First-principles data

Compound & Symmetry & System & lab value & Functional & Remark & Incompressibility [GPa] \\
\hline
BiSeCl & P63mc & - & - & r2SCAN+D3(BJ) & - & 24 \\
Y₂NiRh & Pmma & 1 + 1 superlattice & - & SevenNet-0 (machine-learned potential) & - & 89 \\
MoPd₂ & I4/mmm & - & - & SevenNet-l3i5 (machine-learned potential) & - & 180 \\
Sr₂Mg₂BiSb & P4/nmm & 2 + 2 superlattice & - & PET-OMat-S (machine-learned potential) & - & 36 \\
ScNiGa & Imma & - & - & SevenNet-l3i5 (machine-learned potential) & - & 118 \\
ZnCoPd6 & P-3m1 & 2 + 2 superlattice & - & SevenNet-l3i5 (machine-learned potential) & - & 173 \\
Rb₂Al₂BiAsH₂ & Pm & 1 + 1 superlattice & - & PET-MAD-S 1.6+D3(BJ) (machine-learned potential) & - & 31 \\
Ni₂MnFe & Pmma & 2 + 2 superlattice & - & PET-OMat-S (machine-learned potential) & not the ground state; doubtful: it relaxed to a cell whose proportions differ from the given one's by over 8% & 124 \\
Ir2SiGeP2 & Pm & 1 + 1 superlattice & - & PBEsol & - & 197 \\
TaNb₂SiGe & Cmmm & 2 + 2 superlattice & - & PET-MAD-S 1.6 (machine-learned potential) & - & 171 \\
CsKBa₂Sb₂ & P6̄m2 & 2 + 2 superlattice & - & HSEsol & - & 25 \\
2H-gold & - & - & Au (fcc, Fm-3m): bulk modulus 173 GPa & HSE06 & - & 147 \\
HfZrGa₂Sn₄ & Cmmm & 1 + 1 superlattice & - & PET-OMAD-S (machine-learned potential) & - & 91 \\
Ni₆SiGe & R3̄m & 2 + 2 superlattice & - & MACE-MPA-0 (machine-learned potential) & - & 196 \\
MnPd₂Si & Cmcm & - & - & MACE-MPA-0 (machine-learned potential) & doubtful: it relaxed to a cell whose proportions differ from the given one's by over 8% & 125 \\
AgGaSeS & Pmm2 & 1 + 1 superlattice & - & SevenNet-0+D3(BJ) (machine-learned potential) & - & 58 \\
TiNbAl₂ & P4/mmm & 2 + 2 superlattice & - & BEEF-vdW & - & 130 \\
Fe₂NiGa inverse Heusler alloy & - & - & - & PET-OMat-S (machine-learned potential) & - & 165 \\
TiCoPdIn & P4/nmm & - & - & PET-OMat-S (machine-learned potential) & - & 139 \\
ZnHg₂TeSe₂ & Cmc2₁ & - & - & Stillinger-Weber (force field) & - & 55 \\
Ti₂Al₃Pt₃ & R3̄m & 1 + 1 superlattice & - & PET-OMat-S (machine-learned potential) & - & 161 \\
BaAgSb & P6₃/mmc & - & - & SOGGA & - & 47 \\
Cu₆InSn & P4/nmm & 2 + 2 superlattice & - & HSE06 & - & 108 \\
Y₄CdPdAg₂ & P4/mmm & 1 + 1 superlattice & - & PET-OMAD-S (machine-learned potential) & - & 73 \\
Tl2K2SeS & P21/c & 2 + 2 superlattice & - & PET-OMat-S (machine-learned potential) & - & 13 \\
CaAsH & R3m & - & - & PBEsol+D3(BJ) & - & 49 \\
Ir₂GaGe & P2₁/c & 2 + 2 superlattice & - & PET-OMat-S (machine-learned potential) & - & 172 \\
Sc₄Ag₂MgCu & C2/m & 2 + 2 superlattice & - & MACE-MPA-0 (machine-learned potential) & - & 64 \\
Lu₂TaNbO₈ & P1̄ & 2 + 2 superlattice & - & SevenNet-l3i5+D3(BJ) (machine-learned potential) & - & 161 \\
Hf₃Ru₂Ir & P4/mmm & - & - & PBEsol & - & 216 \\
AlAg & P-6m2 & 1 + 1 superlattice & - & LDA & - & 116 \\
NbMoRu2Co2 & P-6m2 & 1 + 1 superlattice & - & MACE-MPA-0 (machine-learned potential) & - & 270 \\